DFT results

L10 NiFe (P4/mmm), +3% uniaxial strain along [100] | DFT-HSE06 | density of states within about 0.2 eV of the Fermi energy: 0.269 states/eV per atom | degree of spin polarisation around E_F: -19.05 % | largest local magnetic moment (spin contribution): 3.436 Bohr magnetons | tension-positive uniaxial stress: 6.406 GPa [measured: unstrained Fe0.5Ni0.5 (alloy, Fm-3m): ordered moment = 2.6 μB (for Fe, neutron diffraction and magnetometry)]
PtPd2Cu (P4/mmm) | PBEsol+SOC | density of states within about 0.2 eV of the Fermi energy: 0.990 states/eV per atom | average Fermi velocity: 3.588 10⁵ m/s
Rh-Ag compound RhAg4 (I4/m, No. 87), ε_[001] = +1.2%, uniaxial | r2SCAN+rVV10 | density of states within about 0.2 eV of the Fermi energy: 0.427 states/eV per atom
Hf2NbSe2Te4 (P3m1, No. 156), ε_[11-20] = +1.5%, uniaxial | HSE06+D3(BJ) | density of states within about 0.2 eV of the Fermi energy: 0.330 states/eV per atom | energy relative to the unstrained structure: 1.435 meV atom⁻¹ | tension-positive uniaxial stress: 1.288 GPa
Lu-Ni-Au compound Lu3Ni2Au (P4/mmm, No. 123) | HISS | density of states within about 0.2 eV of the Fermi energy: 0.458 states/eV per atom | G_VRH: 41.23 GPa | E_VRH: 108.5 GPa | elastic stiffness constant C11: 151.9 GPa | elastic stiffness constant C12: 68.71 GPa | elastic stiffness constant C13: 68.18 GPa
silver indium disulfide (AgInS2) (P3m1, No. 156), lattice fixed to that of AgInSe2 | DFT-PBEsol (remark: doubtful: a control may not isolate what it is meant to, or may not be quite as described) | density of states within about 0.2 eV of the Fermi energy: 0.212 states/eV per atom
BaAuSi2Ge (I4mm) | DFT-r2SCAN | density of states within about 0.2 eV of the Fermi energy: 0.223 states/eV per atom | directionally averaged bare plasma frequency: 4.949 eV | intraband plasma frequency ω_p (E ∥ ab): 5.865 eV | bare c-axis plasma frequency ω_p,c: 2.163 eV | orientation-averaged ρλ product: 19.76 10⁻¹⁶ Ω m² | in-plane ρλ product: 14.39 10⁻¹⁶ Ω m²
strontium gold copper germanide SrAuCuGe2 (I-4m2, No. 119) | DFT-r2SCAN | density of states within about 0.2 eV of the Fermi energy: 0.303 states/eV per atom | directionally averaged bare plasma frequency: 5.686 eV | intraband plasma frequency ω_p (E ∥ ab): 5.105 eV | bare c-axis plasma frequency ω_p,c: 6.699 eV | orientation-averaged ρλ product: 14.06 10⁻¹⁶ Ω m² | in-plane ρλ product: 16.61 10⁻¹⁶ Ω m²
Nb-W-Mo compound Nb2WMo4 (R3m, No. 160) | DFT-PBEsol | density of states within about 0.2 eV of the Fermi energy: 0.474 states/eV per atom | G_VRH: 113.9 GPa | E_VRH: 298.0 GPa | elastic stiffness constant C11: 402.9 GPa | elastic stiffness constant C12: 176.6 GPa | elastic stiffness constant C13: 197.8 GPa
WMo2Re (P4/mmm) | PBEsol+SOC (remark: doubtful) | density of states within about 0.2 eV of the Fermi energy: 0.894 states/eV per atom | average Fermi velocity: 4.034 10⁵ m/s
Ir-Au compound Ir2Au (I4/mmm, No. 139), lattice fixed to that of Ir2Pt | optB88-vdW | density of states within about 0.2 eV of the Fermi energy: 1.071 states/eV per atom | average Fermi velocity: 3.843 10⁵ m/s
Ta2Mo5 (I4/mmm) | rev-vdW-DF2 | density of states within about 0.2 eV of the Fermi energy: 0.558 states/eV per atom
Mg-Ta-Ru compound MgTaRu2 (P4/mmm, No. 123) | DFT (LDA) | density of states within about 0.2 eV of the Fermi energy: 0.529 states/eV per atom | average Fermi velocity: 4.879 10⁵ m/s
TaNiCo (P63/mmc) | DFT (LDA) | density of states within about 0.2 eV of the Fermi energy: 0.765 states/eV per atom
Sn2Sc2Te5 (P-3m1) | DFT (LDA) | density of states within about 0.2 eV of the Fermi energy: 0.135 states/eV per atom
ZrNi2B2 (I4/mmm) | r2SCAN+rVV10 | density of states within about 0.2 eV of the Fermi energy: 0.528 states/eV per atom
Ru-Pd-Zn-Ga compound RuPdZnGa (Pmmm, No. 47) | DFT-r2SCAN | density of states within about 0.2 eV of the Fermi energy: 0.352 states/eV per atom | average Fermi velocity: 5.494 10⁵ m/s | directionally averaged bare plasma frequency: 5.147 eV | orientation-averaged ρλ product: 12.83 10⁻¹⁶ Ω m²
Ti3MoC3N (Amm2, No. 38) | r2SCAN+D3(BJ)-ATM+SOC | density of states within about 0.2 eV of the Fermi energy: 0.361 states/eV per atom
strontium cobalt copper oxide SrCoCu2O4 (P4/mmm, No. 123) | PBEsol+SOC | density of states within about 0.2 eV of the Fermi energy: 0.703 states/eV per atom | largest local magnetic moment (spin contribution): 1.317 Bohr magnetons | maximum on-site orbital magnetic moment (absolute value): 0.146 Bohr magnetons
Cu3AsS4 (P-43m, No. 215), +2.4% biaxial strain parallel to (001), zero out-of-plane strain | revTPSS | density of states within about 0.2 eV of the Fermi energy: 0.361 states/eV per atom
ordered YTe0.5Se0.5 (P4mm, No. 99) | DFT-r2SCAN | density of states within about 0.2 eV of the Fermi energy: 0.461 states/eV per atom | average Fermi velocity: 5.455 10⁵ m/s | directionally averaged bare plasma frequency: 3.936 eV | intraband plasma frequency ω_p (E ∥ ab): 4.479 eV | bare c-axis plasma frequency ω_p,c: 2.520 eV | orientation-averaged ρλ product: 19.15 10⁻¹⁶ Ω m²
tantalum palladium nickel germanide TaPdNi2Ge2 (P4mm, No. 99) | DFT (LDA) | density of states within about 0.2 eV of the Fermi energy: 0.819 states/eV per atom | largest local magnetic moment (spin contribution): 0.000 Bohr magnetons
Nb-Pd-Ga compound NbPd6Ga (P4/mmm, No. 123), lattice fixed to that of NbNi6Ga | BEEF-vdW | density of states within about 0.2 eV of the Fermi energy: 0.207 states/eV per atom
W-Mo compound W2Mo (Cmmm, No. 65) | DFT (LDA) | density of states within about 0.2 eV of the Fermi energy: 0.510 states/eV per atom